## (010)-oriented GeSiO4 surface (P2_1/c), 8.7 Å thick layer
DFT-PBE results
E_vac − E_CBM: 5.6 eV

## InGaO3 (R-3)
DFT-PBEsol results
bulk modulus B: 189 GPa